compound & symmetry & theory & result \\
\hline
La2Ru5Ga9 & I4/mmm & r²SCAN & electrons per atom (filled shells, La 5d) 2.4; band centre from the Fermi level (filled shells, La 5d) -2.92 eV; electrons per atom (filled shells, La 4f) 0.2; band centre from the Fermi level (filled shells, La 4f) -1.75 eV; electrons per atom (filled shells, Ru 4d) 7.4; band centre from the Fermi level (filled shells, Ru 4d) -2.33 eV \\
Ag$_2$VSe$_4$ & P$\bar{4}$2m, tetragonal & r2SCAN+rVV10 & electrons per atom (filled shells, Ag 4d) 9.7; band centre from the Fermi level (filled shells, Ag 4d) -4.12 eV; electrons per atom (filled shells, V 3d) 3.9; band centre from the Fermi level (filled shells, V 3d) -2.26 eV; electrons per atom (filled shells, Se 4p) 4.5; band centre from the Fermi level (filled shells, Se 4p) -2.50 eV \\
C$_{10}$H$_8$BrN$_3$O$_2$ & P$\bar{1}$, triclinic & r2SCAN+rVV10 & electrons per atom (filled shells, N 2p) 2.9; band centre from the valence band top (filled shells, N 2p) -5.56 eV; electrons per atom (filled shells, Br 4p) 4.9; band centre from the valence band top (filled shells, Br 4p) -2.56 eV \\
La2PdPtO6 & C2/m & r²SCAN & electrons per atom (filled shells, La 5d) 1.1; band centre from the valence band top (filled shells, La 5d) -3.60 eV; electrons per atom (filled shells, La 4f) 0.2; band centre from the valence band top (filled shells, La 4f) -2.73 eV; electrons per atom (filled shells, Pd 4d) 8.5; band centre from the valence band top (filled shells, Pd 4d) -2.56 eV \\
La$_4$CuAu & Pnma, orthorhombic & r²SCAN & electrons per atom (filled shells, Au 5d) 9.5; band centre from the Fermi level (filled shells, Au 5d) -4.83 eV \\
Cd5(BO3)3F & Cm & r²SCAN & electrons per atom (filled shells, Cd 4d) 9.9; band centre from the valence band top (filled shells, Cd 4d) -6.38 eV; electrons per atom (filled shells, B 2p) 1.0; band centre from the valence band top (filled shells, B 2p) -4.44 eV; electrons per atom (filled shells, O 2p) 5.1; band centre from the valence band top (filled shells, O 2p) -2.83 eV \\
Sc3Ni2In & P4/mmm & r²SCAN & electrons per atom (filled shells, Sc 3d) 1.9; band centre from the Fermi level (filled shells, Sc 3d) -2.06 eV; electrons per atom (filled shells, Ni 3d) 8.9; band centre from the Fermi level (filled shells, Ni 3d) -2.10 eV; electrons per atom (filled shells, In 5s) 1.2; band centre from the Fermi level (filled shells, In 5s) -5.92 eV \\
Ce$_2$UAs$_2$N$_2$ & C2/m, monoclinic & r²SCAN & electrons per atom (filled shells, Ce 5d) 1.7; band centre from the Fermi level (filled shells, Ce 5d) -3.49 eV; electrons per atom (filled shells, Ce 4f) 1.2; band centre from the Fermi level (filled shells, Ce 4f) -0.44 eV; electrons per atom (filled shells, U 6d) 2.5; band centre from the Fermi level (filled shells, U 6d) -4.06 eV \\
Ti$_3$Au$_2$Ga & P4/mmm, tetragonal & r²SCAN & electrons per atom (filled shells, Ti 3d) 2.9; band centre from the Fermi level (filled shells, Ti 3d) -1.75 eV; electrons per atom (filled shells, Au 5d) 9.6; band centre from the Fermi level (filled shells, Au 5d) -5.28 eV; electrons per atom (filled shells, Ga 4s) 1.1; band centre from the Fermi level (filled shells, Ga 4s) -6.95 eV \\
La$_3$Pd$_2$Pt & Cmmm, orthorhombic & r²SCAN & electrons per atom (filled shells, La 5d) 2.1; band centre from the Fermi level (filled shells, La 5d) -2.58 eV; electrons per atom (filled shells, La 4f) 0.2; band centre from the Fermi level (filled shells, La 4f) -2.38 eV; electrons per atom (filled shells, Pd 4d) 9.3; band centre from the Fermi level (filled shells, Pd 4d) -3.24 eV \\
LaY3Mg & C2/m & r²SCAN & electrons per atom (filled shells, La 5d) 2.5; band centre from the Fermi level (filled shells, La 5d) -1.08 eV; electrons per atom (filled shells, La 4f) 0.1; band centre from the Fermi level (filled shells, La 4f) -0.58 eV; electrons per atom (filled shells, Y 4d) 2.1; band centre from the Fermi level (filled shells, Y 4d) -0.95 eV \\
Mn$_4$FeZnN$_2$ & P$\bar{6}$m2, hexagonal & r²SCAN & electrons per atom (filled shells, N 2p) 4.3; band centre from the Fermi level (filled shells, N 2p) -5.91 eV \\
V$_5$Mo$_2$Al & I4/mmm, tetragonal & r²SCAN & electrons per atom (filled shells, V 3d) 3.9; band centre from the Fermi level (filled shells, V 3d) -1.49 eV; electrons per atom (filled shells, Mo 4d) 5.4; band centre from the Fermi level (filled shells, Mo 4d) -2.21 eV; electrons per atom (filled shells, Al 3p) 2.7; band centre from the Fermi level (filled shells, Al 3p) -2.70 eV \\
Sc$_4$PtAg$_3$ & P4/mmm, tetragonal & r²SCAN & electrons per atom (filled shells, Sc 3d) 1.8; band centre from the Fermi level (filled shells, Sc 3d) -2.08 eV; electrons per atom (filled shells, Pt 5d) 9.0; band centre from the Fermi level (filled shells, Pt 5d) -3.83 eV; electrons per atom (filled shells, Ag 4d) 9.7; band centre from the Fermi level (filled shells, Ag 4d) -5.35 eV \\
LiBa$_2$Si$_3$ & Fddd, orthorhombic & r²SCAN & electrons per atom (filled shells, Ba 5p) 6.0; band centre from the valence band top (filled shells, Ba 5p) -13.71 eV; electrons per atom (filled shells, Si 3p) 3.5; band centre from the valence band top (filled shells, Si 3p) -2.29 eV \\
Sr$_2$Ir$_3$ZnGe$_4$ & P$\bar{4}$m2, tetragonal & r²SCAN & electrons per atom (filled shells, Ir 5d) 8.2; band centre from the Fermi level (filled shells, Ir 5d) -2.76 eV; electrons per atom (filled shells, Zn 3d) 10; band centre from the Fermi level (filled shells, Zn 3d) -7.70 eV; electrons per atom (filled shells, Ge 4s) 1.5; band centre from the Fermi level (filled shells, Ge 4s) -9.14 eV \\
Au$_{13}$Ge$_2$ & P$\bar{1}$, triclinic & r²SCAN & electrons per atom (filled shells, Au 5d) 9.7; band centre from the Fermi level (filled shells, Au 5d) -4.35 eV; electrons per atom (filled shells, Ge 4s) 1.7; band centre from the Fermi level (filled shells, Ge 4s) -8.71 eV; electrons per atom (filled shells, Ge 4p) 2.9; band centre from the Fermi level (filled shells, Ge 4p) -4.21 eV \\
C6H8N2O6 & C2/c & r2SCAN+rVV10 & electrons per atom (filled shells, C 2p) 2.3; band centre from the valence band top (filled shells, C 2p) -5.33 eV; electrons per atom (filled shells, H 1s) 0.5; band centre from the valence band top (filled shells, H 1s) -6.41 eV; electrons per atom (filled shells, O 2p) 4.8; band centre from the valence band top (filled shells, O 2p) -3.44 eV \\
KSc(SeO$_4$)$_2$ & C2/m, monoclinic & r²SCAN & electrons per atom (filled shells, K 3p) 6.0; band centre from the valence band top (filled shells, K 3p) -10.46 eV; electrons per atom (filled shells, Sc 3d) 1.1; band centre from the valence band top (filled shells, Sc 3d) -3.10 eV; electrons per atom (filled shells, Se 4p) 1.4; band centre from the valence band top (filled shells, Se 4p) -5.24 eV \\
Ba$_4$Zn$_4$Al & P4$_2$/n, tetragonal & r²SCAN & electrons per atom (filled shells, Ba 5p) 6.0; band centre from the Fermi level (filled shells, Ba 5p) -14.27 eV; electrons per atom (filled shells, Zn 3d) 10; band centre from the Fermi level (filled shells, Zn 3d) -7.32 eV; electrons per atom (filled shells, Al 3p) 3.6; band centre from the Fermi level (filled shells, Al 3p) -1.95 eV \\
Tl$_3$CeBr$_2$Cl$_6$ & P2/m, monoclinic & r2SCAN+rVV10 & electrons per atom (filled shells, Br 4p) 5.3; band centre from the valence band top (filled shells, Br 4p) -1.71 eV; electrons per atom (filled shells, Cl 3p) 5.3; band centre from the valence band top (filled shells, Cl 3p) -2.50 eV \\
Y$_5$Ge$_2$Bi$_2$ & Cmce, orthorhombic & r2SCAN+rVV10 & electrons per atom (filled shells, Y 4d) 2.0; band centre from the Fermi level (filled shells, Y 4d) -2.44 eV; electrons per atom (filled shells, Ge 4s) 1.4; band centre from the Fermi level (filled shells, Ge 4s) -8.64 eV; electrons per atom (filled shells, Ge 4p) 3.2; band centre from the Fermi level (filled shells, Ge 4p) -2.44 eV \\
KTiF$_4$ & Pnma, orthorhombic & r2SCAN+U & electrons per atom (filled shells, K 3p) 6.0; band centre from the valence band top (filled shells, K 3p) -13.25 eV; electrons per atom (filled shells, Ti 3d) 1.9; band centre from the valence band top (filled shells, Ti 3d) -3.51 eV; electrons per atom (filled shells, F 2p) 5.6; band centre from the valence band top (filled shells, F 2p) -5.55 eV \\
LiGaCl4 & I-4 & r2SCAN+rVV10 & electrons per atom (filled shells, Ga 4s) 0.8; band centre from the valence band top (filled shells, Ga 4s) -7.21 eV; electrons per atom (filled shells, Ga 4p) 1.5; electrons per atom (filled shells, Cl 3p) 5.5; band centre from the valence band top (filled shells, Cl 3p) -1.12 eV \\